DFT results

With r2SCAN, we obtain for Ni8Ga2Sb in C2/m an interband contribution to ε2 at 0.5 eV of 72, an interband contribution to ε2 at 0.75 eV of 48, an interband contribution to ε2 at 1 eV of 35, an interband contribution to ε2 at 1.25 eV of 27, an interband contribution to ε2 at 1.5 eV of 23 and an interband contribution to ε2 at 2 eV of 15.
Calculations on YZn2Sn2 in Cmcm, orthorhombic with r2SCAN yield an average QTAIM atomic volume of Y of 16.5 Å^3, an average QTAIM atomic volume of Zn of 16.4 Å^3 and an average QTAIM atomic volume of Sn of 28.5 Å^3.
Calculations on Ti4NbIr3 in Pmmm, orthorhombic with r2SCAN yield a NN Ti–Ir separation of 2.65 angstrom and a NN Ti–Nb separation of 2.70 angstrom.
Calculations on Sr2NiPd3Sn4 in P-4m2, tetragonal with r2SCAN yield a ρλ figure of merit along the worst transport axis of 35.8 ×10⁻¹⁶ Ω m².
Calculations on Y2Au3Al4Si in P-4m2 with r2SCAN yield an average QTAIM atomic volume of Y of 16.4 Å^3, an average QTAIM atomic volume of Au of 33.7 Å^3, an average QTAIM atomic volume of Al of 8.2 Å^3 and an average QTAIM atomic volume of Si of 24.5 Å^3.
Calculations on Tl2ZnGeSe4 in I-42m, tetragonal with r2SCAN+rVV10 yield an in-plane (ab) electron effective mass of 0.45 m0 and an electron effective mass me* along the c direction of 0.34 m0.
Calculations on Y2HfO5 in Pnma, orthorhombic with r2SCAN yield a me* along b of 0.51 m0, an electron effective mass me* along the c direction of 0.60 m0 and a me* along a of 0.62 m0.
Calculations on TaRhGa2 in P4/mmm, tetragonal with r2SCAN yield a free-carrier plasma energy without interband screening of 5.04 eV, a lowest bulk plasmon energy of 19.05 eV, a localised surface plasmon Q factor (−ε1/ε2) for 633 nm light of 0.07, a fraction of incident sunlight absorbed by an opaque specimen of 41 %, a luminous transmittance of a 10 nm thick film of 22 % and a spectral width of the hyperbolic regime of 0.00 eV.
Calculations on Na8AmSi6O18 in R-3m with r2SCAN shifted to the HSE06 gap yield a long-wavelength index of refraction of 1.59, an electronic part of the relative permittivity (εel) of 2.52, a n(589 nm) of 1.61, a birefringence in the long-wavelength limit of 0.008, a 589 nm birefringence of 0.005 and an Abbe number (νd) of 43.
With HSE06, we obtain for Li6CoBr8 in Fm-3m, cubic a max. abs. magnetic moment per Co atom (within atomic spheres) of 2.69 μB.
With r2SCAN, we obtain for TaPt9In2 in P4/mmm, tetragonal (remark: metallic, and in good metals electrons carry most of the heat) a K/μ of 2.82, a longitudinal sound velocity of 4.28 km/s, a S-wave velocity VS of 2.10 km/s, an average acoustic velocity of 2.36 km/s, a Debye temperature of 279 K and a κ_min of 0.74 W m⁻¹ K⁻¹.
With r2SCAN, we obtain for Nb4AlC2As in P-6m2, hexagonal a heat of formation of -0.65 eV/atom.
Calculations on Fr2PtPo2 in Immm, orthorhombic with r2SCAN shifted to the HSE06 gap with spin–orbit coupling yield a long-wavelength index of refraction of 2.89, an electronic part of the relative permittivity (εel) of 8.36, a n(589 nm) of 3.20, a birefringence in the long-wavelength limit of 0.950, a 589 nm birefringence of 1.274 and a direct absorption onset at α = 1 μm⁻¹ of 1.41 eV.
Calculations on Bi2Ge2Te5 in R3m, rhombohedral with r2SCAN+rVV10 yield a mh* (ab plane) of 0.77 m0 and an effective hole mass along the crystallographic c axis of 2.5 m0.
With r2SCAN, we obtain for Li2YNpO6 in R-3, rhombohedral a theoretical lowest direct bandgap including spin-orbit interaction of 1.17 eV.
With r2SCAN+rVV10, we obtain for C19H15O2P in P-1, triclinic a hole effective mass mh* at 2° from [100] of 2.1 m0 and a hole effective mass at 18° from the c axis of 16 m0.